Calculated properties

| Compound | Functional | Remark | Result |
|---|---|---|---|
| MoSeS/Bi2Te3 van der Waals heterostructure | r2SCAN+rVV10 with HSE06 band edges | - | conduction band lineup (MoSeS measured from Bi2Te3) 0.834 eV |
| MoTeSe/PbI2 van der Waals heterostructure | r2SCAN+rVV10 with HSE06 band edges | - | conduction band lineup (MoTeSe measured from PbI2) 0.159 eV |
| SnSe/BiBrTe van der Waals heterostructure | r2SCAN+rVV10 with HSE06 band edges | unreliable, as it has next to no gap | conduction band lineup (SnSe measured from BiBrTe) 1.414 eV |
| Bi2Te2S on PdS2 | r2SCAN+rVV10 with HSE06 band edges | - | conduction band lineup (Bi2Te2S measured from PdS2) -1.073 eV |
| BiTeCl/InSe van der Waals heterostructure | r2SCAN+rVV10 with HSE06 band edges | - | conduction band lineup (BiTeCl measured from InSe) -1.755 eV |
| PbBi2Te4 on HfS2 | r2SCAN+rVV10 with HSE06 band edges | - | conduction band lineup (PbBi2Te4 measured from HfS2) -0.267 eV |
| GeSe/PbBi2Te4 van der Waals heterostructure | r2SCAN+rVV10 with HSE06 band edges | unreliable, as it has next to no gap | conduction band lineup (GeSe measured from PbBi2Te4) 1.855 eV |
| Bi2Se3/HfNBr van der Waals heterostructure | r2SCAN+rVV10 with HSE06 band edges | - | conduction band lineup (Bi2Se3 measured from HfNBr) -1.459 eV |
| GaGeTe/PbI2 van der Waals heterostructure | r2SCAN+rVV10 with HSE06 band edges | - | conduction band lineup (GaGeTe measured from PbI2) 0.604 eV |
| PbI2/MoO3 van der Waals heterostructure | r2SCAN+rVV10 with HSE06 band edges | unreliable, as it has next to no gap | conduction band lineup (PbI2 measured from MoO3) 1.883 eV |
| BiTeI/Cu2WS4 van der Waals heterostructure | r2SCAN+rVV10 with HSE06 band edges | - | conduction band lineup (BiTeI measured from Cu2WS4) -1.453 eV |
| TeO2 on BiITe | r2SCAN+rVV10 with HSE06 band edges | - | conduction band lineup (TeO2 measured from BiITe) 1.794 eV |
| HfS2 on BiTeI | r2SCAN+rVV10 with HSE06 band edges | - | conduction band lineup (HfS2 measured from BiTeI) 0.457 eV |
| Bi2Te2Se/MgPSe3 van der Waals heterostructure | r2SCAN+rVV10 with HSE06 band edges | - | conduction band lineup (Bi2Te2Se measured from MgPSe3) -1.512 eV |
| WSeTe on BiTeI | r2SCAN+rVV10 with HSE06 band edges | unreliable, as it has next to no gap | conduction band lineup (WSeTe measured from BiTeI) 2.095 eV |
| WSe2/PbI2 van der Waals heterostructure | r2SCAN+rVV10 with HSE06 band edges | - | conduction band lineup (WSe2 measured from PbI2) 0.814 eV |
| BiBrTe/HfSe2 van der Waals heterostructure | r2SCAN+rVV10 with HSE06 band edges | - | conduction band lineup (BiBrTe measured from HfSe2) 0.101 eV |
| Bi2Se3 on MoSi2N4 | r2SCAN+rVV10 with HSE06 band edges | - | conduction band lineup (Bi2Se3 measured from MoSi2N4) -1.908 eV |
| PbI2/phosphorene van der Waals heterostructure | r2SCAN+rVV10 with HSE06 band edges | - | conduction band lineup (PbI2 measured from phosphorene) -0.487 eV |
| GaSe/GeBi2Te4 van der Waals heterostructure | r2SCAN+rVV10 with HSE06 band edges | - | conduction band lineup (GaSe measured from GeBi2Te4) 1.411 eV |
| GeH/BiTeBr van der Waals heterostructure | r2SCAN+rVV10 with HSE06 band edges | unreliable, as it has next to no gap | conduction band lineup (GeH measured from BiTeBr) 2.527 eV |
| BiTeBr/In2Se3-tet van der Waals heterostructure | r2SCAN+rVV10 with HSE06 band edges | unreliable, as it has next to no gap | conduction band lineup (BiTeBr measured from In2Se3-tet) -1.686 eV |
| PbBi2Te4/In2Se3-oct van der Waals heterostructure | r2SCAN+rVV10 with HSE06 band edges | - | conduction band lineup (PbBi2Te4 measured from In2Se3-oct) 0.178 eV |
| SbI3/Bi2Te2S van der Waals heterostructure | r2SCAN+rVV10 with HSE06 band edges | - | conduction band lineup (SbI3 measured from Bi2Te2S) 0.988 eV |